At the r²SCAN on HSE06 geometries level, a Tc-on-Al substitution in AlN (charge +1, spin 1/2, about Cs symmetry, nucleus: Tc with 4 N at 1.90 to 2.07 Å, part of the defect and with the most spin) (remark: not checked against measurements) shows a quadrupole coupling constant CQ of ⁹⁹Tc of -41.3 MHz.